Calculations on Fe5Pd7 (C2/m) with r2SCAN yield a mean atomic volume of 14.0 Å3/atom.